First-principles data

At the r²SCAN level, Pb₄SnSSe₄ (space group C2/m) shows a calculated VBM–CBM gap of 0.38 eV.
According to r²SCAN+rVV10, the neutral N vacancy (next to 4 V and 2 Zr) in HfZr₃VN₅ (space group I4mm) (50-site supercell, all Δμ = 0 relative to the elemental phases) (remark: not the ground state; doubtful: it includes the strain energy of another functional's geometry) has a formation energy E_f of 3.29 eV.
At the r²SCAN level, a Mo dopant on a Ta site in TiSi₃TaC₅ (space group P3m1) (site fraction 1/4) shows an electronic DOS in a window of about ±0.4 eV centered on the Fermi energy of 0.180 states/eV per atom.
At the GGA-PBEsol level, the neutral Fe vacancy in LiLa₂FeO₆ (space group R-3) (supercell size: 40 atoms) (remark: not the ground state) shows a total spin moment m_s of the cell of 14 μB and a largest on-site spin moment of 2.212 μB.
At the r²SCAN+SOC level, the (001) BaY₃Ru surface (space group Pmma) (film thickness 6.6 Å) shows an E_surf of 0.58 J m⁻².
According to r²SCAN, the (100) surface of ZrTaC2 (space group P4/nmm) (4.8 Å film) has an electronic DOS in a window of about ±0.2 eV centered on the Fermi energy of 0.402 states/eV per atom.
According to r²SCAN+SOC, Hg substituting for Al in YCu2Al3 (space group P6/mmm) (1 in 18) has an electronic DOS in a window of about ±0.4 eV centered on the Fermi energy of 0.245 states/eV per atom.
According to r²SCAN, TiNb₃C₂N₂ (space group I4/mmm) has an electronic DOS in a window of about ±0.2 eV centered on the Fermi energy of 0.393 states/eV per atom.
According to HISS, the (100) Ag₂CuSbSe₄ surface (space group I-42m) (film thickness 5.7 Å) (remark: doubtful: it includes the strain energy of another functional's geometry) has an E_surf of 0.52 J m⁻².
According to r²SCAN, Cs₄K₄TeSe₃ (space group I4mm) has an atomic volume of 42.1 A^3/atom.
According to GGA-PBEsol, the (11-20) CaCuAs surface (space group P-6m2) (film thickness 4.1 Å) has an electron affinity of 3.21 eV.
According to GGA-PBEsol, the (11-20) surface of Y2BiTe (space group R-3m) (10.9 Å film) has an E_surf of 0.91 J m⁻².